Calculated properties

C2H5OH(ads) on clean Nb(110), coverage 0.81 per nm², intact by r2SCAN+rVV10 (remark: at best metastable, as a reacted form is lower in r2SCAN+rVV10) => d_min(O_ads-Nb_surf) 2.39 Å, largest C-O bond length change, adsorbed minus free molecule 0.050 Å, largest O-H bond length change, adsorbed minus free molecule 0.015 Å